Computed values

Calculations on the (100) surface of MgCu5 (space group C2/m) (7.8 Å film) with WC (remark: doubtful: it includes the strain energy of another functional's geometry) yield a surface energy per unit area of 2.17 J/m².

Calculations on the (110) surface of tetragonal Au$_8$Sb (space group #139) (12.6 Å slab) with rVV10 yield an E$_{vac}$ − E$_F$ of 5.21 eV.

With optB88-vdW, we obtain for a freestanding sheet of rhombohedral AgSb$_2$Te$_4$ (space group #166) (1 layer thick) an E$_{vac}$ − E$_F$ of 5.03 eV.

With DFT-PBEsol, we obtain for the (10-10) surface of Cd3S2Te (space group P63mc) (11.1 Å film) an electron affinity (EA) of 4.41 eV.

With DFT-PBEsol, we obtain for the (110) surface of TiNb3 (space group Fm-3m) (4.6 Å film) an E$_{vac}$ − E$_F$ of 4.50 eV.

Calculations on Ag substituting for vanadium in corundum-type V$_2$O$_3$ (1/16 substitution) with r²SCAN+rVV10 yield a D(E) averaged from about 0.4 eV below to about 0.4 eV above E$_F$ of 0.417 states/eV per atom, a spin polarization around the Fermi energy of 99.33 %, a net spin magnetisation per cell of 28 μB and a largest on-site spin moment of 1.686 μB.

With SOGGA, we obtain for Ni5CuAl4 (space group P4/mmm) (remark: doubtful) a D(E) averaged from about 0.2 eV below to about 0.2 eV above E$_F$ of 0.492 states/eV per atom.

With BEEF-vdW, we obtain for a neutral Cs vacancy in Cs2MoCl4I2 (space group I4/mmm) (36-atom cell) a net spin magnetisation per cell of 7 μB and a largest on-site spin moment of 1.491 μB.

With MACE-MPA-0 (machine-learned potential), we obtain for La2Fe2Al2C (space group C2/m) (remark: doubtful: it relaxed to a cell whose proportions differ from the given one's by over 8%) a Hill-averaged shear modulus G$_H$ of 25.80 GPa, a VRH Young's modulus of 68.86 GPa, a Poisson's ratio (Voigt–Reuss–Hill average) of 0.334, a longitudinal sound speed in the polycrystalline material of 4.215 km/s, a transverse wave speed c$_T$ in a polycrystalline solid of 2.102 km/s and a Debye temperature Θ$_D$ from the average sound velocity of 265.5 K.

Calculations on Ir substituting for Al in 211 MAX phase Ti$_2$AlC (25% Ir-doped) with PBEsol+DMFT yield a maximum PM-phase persistent d-shell moment of 0.082 μB and a highest instantaneous on-site magnetic moment of the d electrons of 1.555 μB.

With DFT-HSE06, we obtain for a (001)-oriented slab of Ca1 H4 Pt1 (thickness t ≈ 10 Å (ordered-cell indices), F substitution at the outermost H sites) an electron affinity (EA) of 2.88 eV.

Calculations on the (001) surface of orthorhombic ordered Ge$_{0.25}$Si$_{0.75}$ (space group #59) (H-terminated 16.4 Å slab) with HSE12 yield a theoretical minimum direct band gap of 1.755 eV.

With r²SCAN+rVV10, we obtain for neutral interstitial O in monoclinic Au$_5$Cu$_7$ (space group #12) (periodic cell with 36 atoms) a D(E) averaged from about 0.4 eV below to about 0.4 eV above E$_F$ of 0.273 states/eV per atom.

With DFT-r2SCAN, we obtain for trigonal Na$_2$ThAs$_2$ (space group #164) a formation energy per atom of -1.06 eV per atom.

With r²SCAN+SOC, we obtain for the (010) surface of monoclinic Sc$_3$PTe (space group #11) (7.8 Å slab) (remark: doubtful: it includes the strain energy of another functional's geometry) a surface energy per unit area of 1.33 J/m².

With optB88-vdW, we obtain for a (10-10) film of ScRuIn (about 11 Å thick (on the ordered crystal's own axes)) a D(E) averaged from about 0.2 eV below to about 0.2 eV above E$_F$ of 0.719 states/eV per atom.

With DFT (LDA), we obtain for the (100) surface of orthorhombic V$_5$Cr (space group #65) (8.3 Å slab) a D(E) averaged from about 0.2 eV below to about 0.2 eV above E$_F$ of 1.423 states/eV per atom.

With DFT (LDA), we obtain for a sheet of InSbTe3 (space group Pnma) (4 layers) an electron affinity (EA) of 4.70 eV.

With TM, we obtain for N substituting for C (site 6 of 7) in tetragonal Hf$_2$Ta$_3$Nb$_2$C$_7$ (space group #107) (14.3% N-doped) a D(E) averaged from about 0.4 eV below to about 0.4 eV above E$_F$ of 0.300 states/eV per atom.

Calculations on Se substituting for S (next to 4 Ba and 2 La) in rhombohedral Ba$_5$La$_3$S$_8$ (space group #166) (1/16 substitution) with DFT-r2SCAN yield a lattice parameter a of 8.734 angstrom, a unit cell dimension c of 21.70 angstrom, a doped-site bond distance d$_{avg}$, averaged over the 6 nearest neighbours of 3.154 angstrom and a change in average atomic volume of 0.728 %.

Calculations on Se2S (space group P1) with DD-r²SCANH yield a theoretical largest eigenvalue gap in the neighborhood of the Fermi level of 2.369 eV and a theoretical electronic gap between occupied and empty levels of 2.369 eV.

Calculations on the (11-20) surface of Ba6IrPt (space group R-3) (11.4 Å film) with DFT-HSE06 (remark: doubtful: it includes the strain energy of another functional's geometry) yield a surface energy per unit area of 0.44 J/m².

Calculations on Ru3Pt2Ag (space group Cm) with DFT (LDA) yield a D(E) averaged from about 0.2 eV below to about 0.2 eV above E$_F$ of 1.125 states/eV per atom.

With HISS, we obtain for trigonal Nb$_2$VS$_6$ (space group #162) a total magnetic moment per atom of 0.33 μ_B/atom.

Calculations on the (11-20) surface of Cd2ZnSe3 (space group P3m1) (10.5 Å film) with HISS yield a valence band maximum below the vacuum level of 6.55 eV.

With optB88-vdW, we obtain for the (100) surface of tetragonal LaPtPdAl$_2$ (space group #129) (6.5 Å slab) an E$_{vac}$ − E$_F$ of 3.89 eV.

Calculations on the (11$\bar{2}$0) surface of rhombohedral YCo$_2$Zn (space group #160) (8.0 Å slab) with DFT (LDA) yield a total magnetic moment per atom of 0.46 μ_B/atom.

With N12, we obtain for a neutral Sb-site vacancy (4-fold site) in tetragonal Ba$_2$Pd$_4$SnSb$_3$ (space group #115) (periodic cell with 30 atoms) a D(E) averaged from about 0.4 eV below to about 0.4 eV above E$_F$ of 0.580 states/eV per atom.

Calculations on the (11$\bar{2}$0) surface of hexagonal BaGa (space group #194) (11.2 Å slab) with DFT-PBEsol yield an E$_{vac}$ − E$_F$ of 2.66 eV.

Calculations on a (0001)-oriented film of Ti$_4$In$_3$ (~12 Å slab cut parallel to {0001} of the hexagonal parent structure, with Mg occupying the outermost In sites) with DFT-PBEsol yield a D(E) averaged from about 0.2 eV below to about 0.2 eV above E$_F$ of 1.396 states/eV per atom, a spin polarization around the Fermi energy of 2.58 % and a largest on-site spin moment of 1.024 μB.

Calculations on tetragonal TaVMn$_2$Ir$_2$Al$_2$ (space group #115) with DFT (LDA) yield a D(E) averaged from about 0.4 eV below to about 0.4 eV above E$_F$ of 0.359 states/eV per atom.

Calculations on the (11$\bar{2}$0) surface of trigonal HgZn$_3$STe$_3$ (space group #156) (6.4 Å slab) with DFT-HSE06 (remark: doubtful: it includes the strain energy of another functional's geometry) yield a surface energy per unit area of 0.13 J/m².